Simulation summary

Within hybrid DFT (HSE06), Ir4Al (I4/m) is found to have a density of states within about 0.2 eV of the Fermi level of 0.570 states/eV per atom. Within hybrid DFT (HSE06), a film with its surfaces parallel to the (001) planes of CuBiO3 (about 13 Å thick (on the ordered crystal's own axes), with P for the outermost Bi) is found to have a theoretical band gap of 0.98 eV.